- low-density a-InGaZnO4 model with ρ = 4.75 g·cm⁻³, O vacancy (charge +1; the missing O was bonded to 1 In and 1 Ga; nearest metals Ga at 1.9 Å, In at 1.9 Å, In at 3.2 Å, Zn at 3.5 Å and Zn at 3.9 Å): HSE06 on r2SCAN geometries (remark: not checked against measurements; a learned potential made the glass; this form is never the stable one in HSE06) In, Ga and H hyperfine-induced ESR width (SD of the full spectrum about its centre) 173.8 mT, standard deviation of the complete electron paramagnetic resonance line shape from hyperfine coupling to all indium, gallium and hydrogen nuclei but the single largest contributor 39.5 mT, spin participation ratio (as a fraction of a cell of about 170 atoms) 0.042
- amorphous In-Ga-Zn oxide (In:Ga:Zn = 1:1:2), interstitial H (charge 0; as H on metal; nearest metals Zn at 1.7 Å, In at 2.2 Å, Zn at 2.4 Å, Zn at 2.6 Å and Zn at 3.2 Å): HSE06 on r2SCAN geometries (remark: not checked against measurements; a learned potential made the glass; the structure isn't a minimum in HSE06; this form is never the stable one in HSE06) In, Ga and H hyperfine-induced ESR width (SD of the full spectrum about its centre) 24.4 mT, standard deviation of the complete electron paramagnetic resonance line shape from hyperfine coupling to all indium, gallium and hydrogen nuclei but the single largest contributor 15.6 mT, spin participation ratio (as a fraction of a cell of about 160 atoms) 0.040
- non-crystalline In-Ga oxide of metal composition In:Ga = 1:2, interstitial H (charge 0; as H on metal; nearest metals Ga at 2.0 Å, Ga at 2.7 Å, Ga at 2.8 Å, Ga at 3.0 Å and Ga at 3.1 Å): LAK on r2SCAN geometries (remark: not checked against measurements; a learned potential made the glass; this form is never the stable one in HSE06) In, Ga and H hyperfine-induced ESR width (SD of the full spectrum about its centre) 23.9 mT, standard deviation of the complete electron paramagnetic resonance line shape from hyperfine coupling to all indium, gallium and hydrogen nuclei but the single largest contributor 7.4 mT, spin participation ratio (as a fraction of a cell of about 180 atoms) 0.018
- amorphous Ga2O3, O vacancy (charge +1; the missing O was bonded to 4 Ga; nearest metals Ga at 1.7 Å, Ga at 2.1 Å, Ga at 2.2 Å, Ga at 2.3 Å and Ga at 3.3 Å): HSE06 on r2SCAN geometries (remark: not checked against measurements; a learned potential made the glass; this form is never the stable one in HSE06) In, Ga and H hyperfine-induced ESR width (SD of the full spectrum about its centre) 107.3 mT, standard deviation of the complete electron paramagnetic resonance line shape from hyperfine coupling to all indium, gallium and hydrogen nuclei but the single largest contributor 7.3 mT, spin participation ratio (as a fraction of a cell of about 180 atoms) 0.027
- non-crystalline Ga-Zn oxide of metal composition Ga:Zn = 1:1, O vacancy holding one H (charge 0; as H on metal; the missing O was bonded to 1 Ga and 2 Zn; nearest metals Zn at 1.5 Å, Zn at 2.1 Å, Ga at 2.7 Å, Ga at 3.0 Å and Ga at 3.4 Å): HSE06 on r2SCAN geometries (remark: not checked against measurements; a learned potential made the glass; this form is never the stable one in HSE06) In, Ga and H hyperfine-induced ESR width (SD of the full spectrum about its centre) 70.5 mT, standard deviation of the complete electron paramagnetic resonance line shape from hyperfine coupling to all indium, gallium and hydrogen nuclei but the single largest contributor 2.8 mT, spin participation ratio (as a fraction of a cell of about 160 atoms) 0.037
- a-In–Ga–Zn–O with cation ratio In:Ga:Zn = 2:1:1, O vacancy holding two H (charge +1; as two H on metals; the missing O was bonded to 1 In, 1 Ga and 2 Zn; nearest metals In at 1.8 Å, Zn at 2.2 Å, Zn at 2.2 Å, Ga at 2.3 Å and Zn at 3.5 Å): HSE06 on r2SCAN geometries (remark: not checked against measurements; a learned potential made the glass; the structure isn't a minimum in HSE06; this form is never the stable one in HSE06) In, Ga and H hyperfine-induced ESR width (SD of the full spectrum about its centre) 54.4 mT, standard deviation of the complete electron paramagnetic resonance line shape from hyperfine coupling to all indium, gallium and hydrogen nuclei but the single largest contributor 14.4 mT, spin participation ratio (as a fraction of a cell of about 170 atoms) 0.053
- a-In–Ga–Zn–O with cation ratio In:Ga:Zn = 1:3:6, O vacancy (charge +1; the missing O was bonded to 1 In, 1 Ga and 2 Zn; nearest metals Ga at 1.9 Å, Zn at 2.0 Å, Zn at 2.3 Å, In at 2.8 Å and Ga at 3.5 Å): DFT (r2SCAN) (remark: not checked against measurements; a learned potential made the glass; this form is never the stable one in HSE06) In, Ga and H hyperfine-induced ESR width (SD of the full spectrum about its centre) 40.9 mT, standard deviation of the complete electron paramagnetic resonance line shape from hyperfine coupling to all indium, gallium and hydrogen nuclei but the single largest contributor 9.6 mT, spin participation ratio (as a fraction of a cell of about 150 atoms) 0.058
- a-In–Ga–Zn–O with cation ratio In:Ga:Zn = 2:1:2, O vacancy (charge +1; the missing O was bonded to 2 In, 1 Ga and 1 Zn; nearest metals Ga at 1.8 Å, Zn at 1.9 Å, In at 2.7 Å, In at 2.7 Å and Zn at 3.3 Å): HSE06 on r2SCAN geometries (remark: not checked against measurements; a learned potential made the glass; this form is never the stable one in HSE06) In, Ga and H hyperfine-induced ESR width (SD of the full spectrum about its centre) 39.8 mT, standard deviation of the complete electron paramagnetic resonance line shape from hyperfine coupling to all indium, gallium and hydrogen nuclei but the single largest contributor 9.7 mT, spin participation ratio (as a fraction of a cell of about 160 atoms) 0.048
- a-In–Ga–Zn–O with cation ratio In:Ga:Zn = 1:3:2, O vacancy (charge +1; the missing O was bonded to 2 Ga and 1 Zn; nearest metals Ga at 1.7 Å, Ga at 1.8 Å, Zn at 2.0 Å, Ga at 2.7 Å and Zn at 3.4 Å): LAK on r2SCAN geometries (remark: not checked against measurements; a learned potential made the glass; this form is never the stable one in HSE06) In, Ga and H hyperfine-induced ESR width (SD of the full spectrum about its centre) 66.9 mT, standard deviation of the complete electron paramagnetic resonance line shape from hyperfine coupling to all indium, gallium and hydrogen nuclei but the single largest contributor 7.2 mT, spin participation ratio (as a fraction of a cell of about 170 atoms) 0.047
- non-crystalline In-Ga oxide of metal composition In:Ga = 1:1, O vacancy (charge +1; the missing O was bonded to 1 In and 2 Ga; nearest metals Ga at 1.8 Å, Ga at 1.9 Å, In at 2.3 Å, In at 3.5 Å and Ga at 3.6 Å): HSE06 on r2SCAN geometries (remark: not checked against measurements; a learned potential made the glass; this form is never the stable one in HSE06) In, Ga and H hyperfine-induced ESR width (SD of the full spectrum about its centre) 48.1 mT, standard deviation of the complete electron paramagnetic resonance line shape from hyperfine coupling to all indium, gallium and hydrogen nuclei but the single largest contributor 21.6 mT, spin participation ratio (as a fraction of a cell of about 180 atoms) 0.045